DFT results

Q: What does WC give for Ag<sub>2</sub>Mg<sub>2</sub>RbKTe<sub>4</sub> (C222, orthorhombic) (remark: doubtful: it includes the strain energy of another functional's geometry)?
A: The RbMgAgTe<sub>2</sub>–KMgAgTe<sub>2</sub> mixing energy (I-4m2 endmembers as reference) is 0.564 meV atom⁻¹.